compound & space group & system & theory & result \\
\hline
Sr$_6$Sn$_2$NF & Fm$\bar{3}$m & (221) slab & r2SCAN+rVV10 & surface energy 0.88 J/m² \\
thallium gold selenide (Tl$_2$Au$_4$Se$_3$) & Pmmn & - & r2SCAN & net moment 0.00 μB per atom \\
iron scandium gallium oxide (FeSc$_2$GaO$_6$) & Ibca & - & r2SCAN+U & net moment 0.00 μB per atom \\
beryllium bismuth phosphide (Be$_3$Bi$_2$P$_4$) & P1 & - & r2SCAN+rVV10 & volume 20.0 Å³ per atom \\
AgTiNbO5 & P21/c & - & r2SCAN & computed band gap 1.99 eV \\
intermetallic V$_4$MnCo$_3$ & Im$\bar{3}$m & - & r2SCAN & net moment 0.73 μB per atom \\
Li4Ba4ScB30 & P4/m & - & r2SCAN & shear modulus 140 GPa; Young's modulus 321 GPa \\
P3N5 & P21/c & (100) surface & r2SCAN & ionization potential 6.54 eV \\
ZrMoGa3 & C2/c & - & PBEsol & density 8.04 g/cm³; states at Fermi level 0.48 per eV per atom \\
intermetallic MnOs$_3$ & P6$_3$/mmc & - & r2SCAN & energy of formation 0.04 eV per atom \\
hafnium telluride (Hf$_3$Te$_5$) & P$\bar{1}$ & - & r2SCAN+rVV10 & energy of formation -0.94 eV per atom \\
Nb3N2 & P-31m & - & r2SCAN & energy of formation -1.13 eV per atom \\